K₂AgAcF₈ (P1̄, #2) was studied in r2SCAN, where its electron effective mass along a direction 2° from [001] equals 16 m0.

CdCoSnO₄ (Imma, #74) was studied in r2SCAN+U, where its electron effective mass along b equals 0.25 m0, its me*[001] equals 0.26 m0 and its conduction-band effective mass along a equals 0.27 m0.